Computed values

MgZn3Se4 (R3m)
functional: DFT-PBEsol
remark: without LO-TO splitting
highest optical phonon frequency at Γ: 317 cm^-1

magnesium carbodiimide (#166)
functional: DFT (r2SCAN)
remark: without LO-TO splitting
highest optical phonon frequency at Γ: 2141 cm^-1

Sn7STe6 (#166)
functional: DFT (r2SCAN)
remark: without LO-TO splitting
highest optical phonon frequency at Γ: 183 cm^-1

AgSiF6 (#2)
functional: hybrid DFT (HSE06)
remark: without LO-TO splitting
highest optical phonon frequency at Γ: 835 cm^-1

CaCuAl (#129)
functional: PET-MAD-S 1.6 (machine-learned potential)
remark: without LO-TO splitting
highest optical phonon frequency at Γ: 293 cm^-1

Ba2LaNbO6 (#12), +2% uniaxial strain along [010], other dimensions held
functional: r2SCAN+D3(BJ)
remark: without LO-TO splitting
highest optical phonon frequency at Γ: 755 cm^-1

Ag2ZnPbS4 (#82), -1.5% biaxial strain in the (001) plane
functional: DFT-PBEsol
remark: without LO-TO splitting
highest optical phonon frequency at Γ: 298 cm^-1

WPd2 (#71), +1% biaxial strain in the (001) plane
functional: EAM (force field)
remark: without LO-TO splitting
highest optical phonon frequency at Γ: 170 cm^-1

beta-elemental tin (#141), +1% uniaxial strain along [001]
functional: LDA+SOC
remark: without LO-TO splitting
highest optical phonon frequency at Γ: 136 cm^-1
experiment: Sn (β-Sn, I41/amd): highest zone-centre phonon 126.6 cm⁻¹ (Γ5 mode, zero-pressure value of fit to pressure data, Raman spectroscopy)

Sc2InAl2N5 (#12), -1% biaxial strain in the (001) plane
functional: DFT-PBEsol
remark: without LO-TO splitting
highest optical phonon frequency at Γ: 697 cm^-1

VRh (#10), +2% biaxial strain in the (001) plane, other dimensions held
functional: PET-OMat-S (machine-learned potential)
remark: without LO-TO splitting
highest optical phonon frequency at Γ: 265 cm^-1

WCuAl2 (#123)
functional: DFT (r2SCAN)
remark: without LO-TO splitting
highest optical phonon frequency at Γ: 381 cm^-1

CsRbSn2O3 (#166), at 6 GPa
functional: DFT (r2SCAN)
remark: without LO-TO splitting
highest optical phonon frequency at Γ: 748 cm^-1

Al4N3P (#6), -1.5% biaxial strain in the (001) plane
functional: PET-OMAD-S (machine-learned potential)
remark: without LO-TO splitting
highest optical phonon frequency at Γ: 734 cm^-1

dibismuth tetroxide (#15)
functional: DFT-PBEsol
remark: without LO-TO splitting
highest optical phonon frequency at Γ: 633 cm^-1

Cd3SnS2Te2 (#156), at 6 GPa
functional: DFT-PBEsol
remark: without LO-TO splitting
highest optical phonon frequency at Γ: 296 cm^-1

dimercury difluoride (#139)
functional: vdW-DF3-opt2
remark: without LO-TO splitting
highest optical phonon frequency at Γ: 335 cm^-1

KB3S5 (#1), -1.2% uniaxial strain along [010]
functional: DFT-PBEsol
remark: without LO-TO splitting
highest optical phonon frequency at Γ: 964 cm^-1

Pb3ZnSe4 (#123)
functional: hybrid DFT (HSE06)
remark: without LO-TO splitting
highest optical phonon frequency at Γ: 193 cm^-1

Al2ZnGeO6 (#146)
functional: rigid-ion Morse (force field)
remark: without LO-TO splitting
highest optical phonon frequency at Γ: 890 cm^-1

LaAuZnP2 (#156)
functional: hybrid DFT (HSE06)
remark: without LO-TO splitting
highest optical phonon frequency at Γ: 286 cm^-1

Ni2Co3Pd (#187)
functional: EAM (force field)
remark: without LO-TO splitting
highest optical phonon frequency at Γ: 305 cm^-1

LaYInAl (F-43m)
functional: hybrid DFT (HSE06)
remark: without LO-TO splitting
highest optical phonon frequency at Γ: 212 cm^-1

K3Bi3Te2SSe3 (#8)
functional: DFT-PBEsol
remark: without LO-TO splitting
highest optical phonon frequency at Γ: 194 cm^-1

KBaAs (#216)
functional: DFT (r2SCAN)
remark: without LO-TO splitting
highest optical phonon frequency at Γ: 132 cm^-1

Sc2NiAl8 (#123)
functional: DFT-PBEsol
remark: without LO-TO splitting
highest optical phonon frequency at Γ: 385 cm^-1

AlB5N6 (#156), at 10 GPa
functional: DFT (r2SCAN)
remark: without LO-TO splitting
highest optical phonon frequency at Γ: 1298 cm^-1

Ni4SiGe (#74)
functional: MACE-MPA-0 (machine-learned potential)
remark: without LO-TO splitting
highest optical phonon frequency at Γ: 399 cm^-1

MgPbSeS (I41md)
functional: DFT (r2SCAN)
remark: without LO-TO splitting
highest optical phonon frequency at Γ: 287 cm^-1

AgCu2AsS4 (#121)
functional: DFT-PBEsol
remark: without LO-TO splitting
highest optical phonon frequency at Γ: 335 cm^-1

CdSnSe2 (#123)
functional: WC
remark: without LO-TO splitting
highest optical phonon frequency at Γ: 133 cm^-1

hafnium zirconate (#119)
functional: DFT (r2SCAN)
remark: without LO-TO splitting
highest optical phonon frequency at Γ: 645 cm^-1